Calculated properties

## first transition state in the aqueous cleavage of the Si-O bond of Si(OH)2F-OSi(OH)3 (a cluster model of SiO2) by HF with HCl, 3 further explicit waters, etchant at 1 mol/L, its parts already together, associative path; at this point: Si-F forms and H transfer
ωB97M-V/SMD//B3LYP-D4 results
Si-O Wiberg bond order (bond to the leaving group): 0.69
intrinsic atomic orbital charge on the central Si: 1.99 e
intrinsic atomic orbital charge on the leaving O: -1.02 e
Si-F Wiberg bond order (forming bond): 0.20

## second intermediate of Si-O bond breaking in the aqueous etching of SiO₂ by HF (modeled with the Si(OH)₃-OSiH₃ cluster), 3 further explicit waters, etchant at 1 mol/L, associative path; at this point: adduct
ωB97M-V/SMD//B3LYP-D4 results
Si-O Wiberg bond order (bond to the leaving group): 0.38
intrinsic atomic orbital charge on the central Si: 1.93 e
intrinsic atomic orbital charge on the leaving O: -0.85 e
Si-F Wiberg bond order (new bond): 0.52

## the first transition state in the aqueous cleavage of the Si-O bond of SiF3-OPO(OH)2 (a cluster model of phosphosilicate glass) by acid hydrolysis with H3O⁺, 3 further explicit waters, etchant at 1 mol/L, associative path; at this point: Si-O forms
ωB97M-V/SMD//B3LYP-D4 results
Si-O Wiberg bond order (bond to the leaving group): 0.69
intrinsic atomic orbital charge on the central Si: 2.09 e
intrinsic atomic orbital charge on the leaving O: -0.97 e
Si-O Wiberg bond order (forming bond): 0.23

## sixth transition state in the aqueous cleavage of the Si-O bond of SiF3-OGe(OH)3 (a cluster model of SiGe's oxide) by water (helped by H3PO4), 3 further explicit waters, etchant at 1 mol/L, associative path; at this point: Si-O breaks
ωB97M-V/SMD//B3LYP-D4 results
Si-O Wiberg bond order (bond to the leaving group): 0.23
intrinsic atomic orbital charge on the central Si: 2.06 e
intrinsic atomic orbital charge on the leaving O: -0.82 e

## intermediate for Si-O bond breaking in wet etching of SiO₂ by aqueous H₂F₃⁻ (cluster model Si(OSiH₃)(OH)₂-OSiH₃), 3 further explicit waters, etchant at 1 mol/L, associative path; at this point: adduct
ωB97M-V/SMD//B3LYP-D4 results
Si-O Wiberg bond order (bond to the leaving group): 0.53
intrinsic atomic orbital charge on the central Si: 1.90 e
intrinsic atomic orbital charge on the leaving O: -1.01 e
Si-F Wiberg bond order (new bond): 0.47

## fourth transition state in the aqueous cleavage of the Si-O bond of Si(OSiH3)2(OH)-OSiH3 (a cluster model of SiO2) by HF with HCl, 3 further explicit waters, etchant at 1 mol/L, its parts already together, associative path; at this point: Si-O breaks
ωB97M-V/SMD//B3LYP-D4 results
Si-O Wiberg bond order (bond to the leaving group): 0.21
intrinsic atomic orbital charge on the central Si: 1.95 e
intrinsic atomic orbital charge on the leaving O: -0.86 e

## first transition state in the aqueous cleavage of the Si-O bond of Si(CH2Cl)(OH)2-OSiH3 (a cluster model of a low-k film or a silane's monolayer) by HF2⁻, 3 further explicit waters, etchant at 1 mol/L, associative path; at this point: Si-F forms and H transfer
ωB97M-V/SMD//B3LYP-D4 results
Si-O Wiberg bond order (bond to the leaving group): 0.65
intrinsic atomic orbital charge on the central Si: 1.81 e
intrinsic atomic orbital charge on the leaving O: -1.03 e
Si-F Wiberg bond order (forming bond): 0.20

## third intermediate in the aqueous cleavage of the Si-O bond of SiF3-OSiH3 (a cluster model of SiO2) by NH2O⁻, 3 further explicit waters, etchant at 1 mol/L, associative path; at this point: adduct
ωB97M-V/SMD//B3LYP-D4 results
Si-O Wiberg bond order (bond to the leaving group): 0.65
intrinsic atomic orbital charge on the central Si: 1.98 e
intrinsic atomic orbital charge on the leaving O: -1.01 e

## intermediate in the aqueous cleavage of the Si-O bond of Si(C2H5)(OH)2-OSiH3 (a cluster model of a low-k film or a silane's monolayer) by water (helped by H3PO4), 3 further explicit waters, etchant at 1 mol/L, associative path; at this point: adduct
ωB97M-V/SMD//B3LYP-D4 results
Si-O Wiberg bond order (bond to the leaving group): 0.57
intrinsic atomic orbital charge on the central Si: 1.76 e
intrinsic atomic orbital charge on the leaving O: -1.01 e

## second intermediate in the aqueous cleavage of the Si-O bond of SiF-O at a corner of the cage Si4O6, whose other corners bear H (a cluster model of SiO2) by H3PO4, 3 further explicit waters, etchant at 1 mol/L, associative path; at this point: adduct
ωB97M-V/SMD//B3LYP-D4 results
Si-O Wiberg bond order (bond to the leaving group): 0.55
intrinsic atomic orbital charge on the central Si: 1.85 e
intrinsic atomic orbital charge on the leaving O: -1.00 e

## the fourth transition state in the aqueous cleavage of the Si-O bond of Si(OH)F2-OSiH3 (a cluster model of SiO2) by two HF, 3 further explicit waters, etchant at 1 mol/L, its parts already together, associative path; at this point: Si-F forms and H transfer
ωB97M-V/SMD//B3LYP-D4 results
Si-O Wiberg bond order (bond to the leaving group): 0.65
intrinsic atomic orbital charge on the central Si: 1.99 e
intrinsic atomic orbital charge on the leaving O: -1.04 e
Si-F Wiberg bond order (forming bond): 0.18

## third transition state in the aqueous cleavage of the Si-O bond of Si(OSiH3)F2-OSiH3 (a cluster model of SiO2) by H3PO4 with H3O⁺, 3 further explicit waters, etchant at 1 mol/L, its parts already together, associative path; at this point: Si-O breaks
ωB97M-V/SMD//B3LYP-D4 results
Si-O Wiberg bond order (bond to the leaving group): 0.21
intrinsic atomic orbital charge on the central Si: 2.02 e
intrinsic atomic orbital charge on the leaving O: -0.86 e